Simulation summary

Within vdW-DF-C09, AlPS2Se2 (space group C2, no. 5) (remark: doubtful: it includes the strain energy of another functional's geometry) is found to have a formation energy of -0.57 eV per atom. Ga2PSb (space group C2/m) was studied in DFT-LDA (remark: doubtful: it includes the strain energy of another functional's geometry), where its formation energy equals -0.03 eV per atom. WIr5Al4 (space group P4/mmm, no. 123) was studied in r2SCAN meta-GGA, where its formation energy equals -0.87 eV per atom. WPt (space group Pmma, no. 51) was studied in r2SCAN meta-GGA, where its formation energy equals -0.23 eV per atom. Within SOGGA, CdZn2S2Se (space group I-4m2, no. 119) is found to have a formation energy of -0.65 eV per atom. Cu6InSn (space group Fm-3m, no. 225) was studied in r2SCAN meta-GGA, where its formation energy equals 0.05 eV per atom. LaGeS (space group P4/nmm) was studied in HSE06 hybrid DFT, where its formation energy equals -1.50 eV per atom. Within r²SCAN+D4, Al8Sb5As3 (space group R3) is found to have a formation energy of -0.21 eV per atom. Within optB86b-vdW, RhNiAl2 (space group Pmma, no. 51) is found to have a formation energy of -0.85 eV per atom. Within DFT (PBEsol), TaW2N3 (space group R32, no. 155) is found to have a formation energy of -0.66 eV per atom. Within r2SCAN meta-GGA, Sr2Sc2Si2PN5 (space group P1, no. 1) is found to have a formation energy of -1.39 eV per atom. Within r2SCAN meta-GGA, zirconium(IV) silicate (space group I-4m2, no. 119) is found to have a formation energy of -3.08 eV per atom. Experimentally, ZrSiO4 (zircon, I41/amd) has a formation enthalpy of -2023.8 kJ/mol (298 K). Ta2Ti3Ni (space group R-3m, no. 166) was studied in rSCAN (remark: doubtful: it includes the strain energy of another functional's geometry), where its formation energy equals -0.09 eV per atom. Fe4Ga3Ge (space group P4/mmm, no. 123) was studied in SevenNet-l3i5 (machine-learned potential), where its formation energy equals -0.14 eV per atom. LaNaSeTe (space group R-3m) was studied in DFT (PBEsol), where its formation energy equals -1.50 eV per atom. Zr5Te (space group C2/m, no. 12) was studied in DFT (PBEsol), where its formation energy equals -0.27 eV per atom.